DFT results

a parallel bilayer of MgBr2 on GaSe sliding from AbbA BcA to AbbA CaB stacking, sites lettered from the bottom, anions in capitals, strained to a common lattice by r²SCAN+rVV10 (remark: not checked against measurements) -> sliding barrier out of AbbA BcA stacking 12.00 meV per unit cell, sliding barrier per area (out of AbbA BcA stacking) 0.973 meV/Å², barrier to interlayer sliding from the AbbA CaB stacking order 10.68 meV per unit cell
α-In₂Se₃-structured In₂S₃ bilayer, face to face through the fourfold sides, AcBbA BcCaB → AcBbA CaAbC sliding, -2% in-plane biaxial strain, sites labeled bottom to top, uppercase for anions and lowercase for cations by r²SCAN+rVV10 (remark: not checked against measurements; a layer's own planes slip at some shifts, so it may keep its form only by symmetry; a change to the β form may be easier than sliding) -> barrier to relative in-plane translation of the layers 17.11 meV per unit cell, sliding energy barrier per unit area 1.375 meV Å⁻²